First-principles data

1. OH-terminated m-HfO2(-111) (terminal OH: 2.3 nm⁻², bridging OH: 2.3 nm⁻²), surface Hf atom (bonded to 6 O, and to N of the adsorbate; 1.8 Å below the adsorbate-free surface's top heavy atom; one of 2 alike) beside the adsorbed product of the step O-H* + Ga(NMe2)3 → O-Ga(NMe2)2* + HNMe2, surface coverage 0.76 nm⁻²: r²SCAN ΔSCF on r²SCAN+rVV10 geometries (remark: its lab check passed, but had no case like this; the product may have lower forms; less sure for a transition metal in a compound) XPS chemical shift of Hf 4f7/2 from the substrate component 0.09 eV, Hf 4f7/2 initial-state shift vs. the substrate line 0.07 eV, final-state component of the Hf 4f7/2 CLS (referenced to the substrate line) 0.02 eV